Calculated properties

clean (100)-oriented TiN surface, H2 adsorbed on a full inhibitor layer of pyridine (bound by pyridine → C5H4N* + ½ H2; 4.5 per nm²), surface cell area 1.78 nm², p = 10 Pa
functional: transition-state theory on rev-vdW-DF2//r2SCAN+rVV10
remark: r2SCAN+rVV10 missed its lab check on layers' densities and losses
log10 of the equilibrium fractional coverage by the intact molecule, ignoring reactions (250 °C): -9.4